First-principles data

Task: estimate the r²SCAN result for a (1 1 0)-oriented surface of plutonium monobismuthide (PuBi) in Fm$\bar{3}$m, cubic (6.7 Å film) (remark: not the ground state; doubtful: the cell isn't fully relaxed).
Answer: work function Φ 3.58 eV

Q: What does rMS-RPBEl give for a neutral H interstitial in HfMo2 in Fd-3m (24-atom cell)?
A: The electronic density of states near the Fermi level (within about 0.4 eV) is 0.536 states/eV per atom.

Task: estimate the HSE result for the monoclinic sodium antimony disulfide (0 0 1) surface in C2/c, monoclinic (8.5 Å film).
Answer: avg. NN distance r$_{NN}$ 2.547 Å, film thickness (nucleus to nucleus) 5.841 Å and min. internuclear distance 2.361 Å

Q: What does HSE give for a substitutional rhodium impurity at the iron site (Rh$_{Fe}$) in L12 Ni$_{3}$Fe in Pm$\bar{3}$m, cubic (1 in 8) (remark: doubtful: it includes the strain energy of another functional's geometry)?
A: The substitution energy E$_{sub}$ is 0.96 eV.

Task: estimate the HSE result for BaMnIrAs2 in I-4m2 (remark: not the ground state).
Answer: net magnetic moment μ 0.67 μB per atom

Q: What does r²SCAN give for Pt substituting for Ga in chalcopyrite CuGaTe2 in I-42d (1 in 8) (remark: doubtful)?
A: The substitution energy E$_{sub}$ is 1.22 eV.

Task: estimate the HSE result for a substitutional aluminum impurity at the zinc site (Al$_{Zn}$) in Lu$_{2}$ZnO$_{4}$ in C2/m, monoclinic (1 in 4).
Answer: calculated width of the largest electronic gap close to E$_{F}$ 2.185 eV, calculated E$_{gap}$ (HOMO-LUMO) 1.070 eV, net magnetic moment of the simulation cell (spin only) 1 Bohr magnetons and maximum atom-resolved spin moment 0.072 Bohr magnetons

Q: What does r²SCAN give for the Mg$_{3}$RuRh$_{2}$Sn$_{3}$ (10$\bar{1}$0) surface in P$\bar{6}$2m, hexagonal (6.5 Å film)?
A: The work function Φ is 4.22 eV.

Q: What does PET-OMAD-S (machine-learned potential) give for the (110) surface of In2AlAs3 in C2221 (16.9 Å film)?
A: The surface energy σ is 0.81 J/m^2.

Task: estimate the WC result for the CsZnBr$_{3}$ (1 1 0) surface in C2/m, monoclinic (7.7 Å film).
Answer: calculated energy band gap 3.88 eV

Task: estimate the HSE result for V substituting for Hf in Hf2Zr3CrN6 in P-3m1 (1 in 6) (remark: doubtful).
Answer: substitution energy E$_{sub}$ 0.34 eV

Q: What does r²SCAN give for a W-for-Cr substitution in SrMnCr2O8 in #147 (1 out of 6) (remark: not the ground state)?
A: The net magnetic moment of the simulation cell (spin only) is 15 Bohr magnetons and the maximum atom-resolved spin moment is 4.104 Bohr magnetons.